DFT results

* low-density amorphous InGaZnO4 (5.24 g/cm³), O atom (bonded to 1 In, 1 Ga and 1 Zn; 3.60 Å from the defect) at an O vacancy (charge 0; the missing O was bonded to 1 In and 3 Zn; nearest metals Zn at 1.8 Å, In at 1.9 Å, Zn at 2.3 Å and Zn at 2.7 Å): r²SCAN (remark: such values missed their lab check; a learned potential made the glass) ¹⁷O quadrupolar coupling constant C_Q 4.76 MHz, EFG asymmetry parameter η 0.74